{"compound": "YSc5N6", "space_group": "P-3m1, trigonal", "method": "WC", "N(E) within ~0.4 eV of EF [states/eV per atom]": 0.040}
{"compound": "Sn2Ge2P2IBr", "system": "sheet, +0.75% biaxial strain in its plane", "method": "PBEsol", "remark": "doubtful: the k-points may have missed a band edge, or a crossing of bands", "conduction band minimum below the vacuum level [eV]": 4.32}
{"compound": "rhombohedral barium titanium oxide", "space_group": "R3m, rhombohedral", "system": "uniaxial strain ∥ [0001]: -3%", "method": "GW (G₀W₀@PBEsol)", "calculated band gap [eV]": 3.68, "experimental value": "BaTiO3 (P4mm): band gap 3.3 eV (n-type)"}
{"compound": "Li2TiTeO6", "space_group": "R3, rhombohedral", "system": "at the lattice parameters of Li2ZrTeO6", "method": "r2SCAN", "avg. NN distance rNN [Å]": 1.950, "⟨dNN⟩ (Ti site, 6-fold coordination) [Å]": 2.011}